According to r2SCAN on HSE06 geometries, the point defect Cu(Ti) in rutile (titania) (charge 0, spin 3/2, about C1 symmetry, nucleus: Cu with 6 O at 1.96 to 1.99 Å, part of the defect and with the most spin) (remark: transition-metal guests' couplings missed their lab check; a lower, rearranged state exists; much of the isotropic part may be the PAW potential's error; the orbital term is left out, and may be large) has a copper-63 isotropic hyperfine parameter of -171 MHz.
According to CCSD(T)//ωB97X-D3(BJ), F atom loss from gas-phase CHF=CF to form C2HF (parent molecule: 1,2-difluorovinyl radical) (remark: not checked against measurements) has a bond dissociation energy D_0 of 2.30 eV.
At the HSE06 ΔSCF on r2SCAN geometries level, a Ga atom (with a share of the trapped electrons; neighbours O at 1.88, 1.90, 2.05 and 2.16 Å; nearest metal Zn at 2.91 Å; 1.86 Å from the defect) at an O vacancy (charge 0; the missing O was bonded to 1 In, 1 Ga and 1 Zn; nearest metals Zn at 1.6 Å, Ga at 1.9 Å, In at 1.9 Å, Ga at 2.6 Å and Ga at 3.0 Å) in amorphous InGaZnO4 (remark: not checked against measurements; a learned potential made the glass) shows a gallium 2p core-level binding energy minus its mean value in the film without defects of -0.56 eV.
At the HSE06 level, V_O + 2 H near the a-Al2O3/a-InGaZn4O7 interface (2.2 angstroms inside the InGaZn4O7 (amorphous) from interface 1) (remark: one site in one model) shows a net spin moment of the cell at charge +2 of 0.00 μ_B.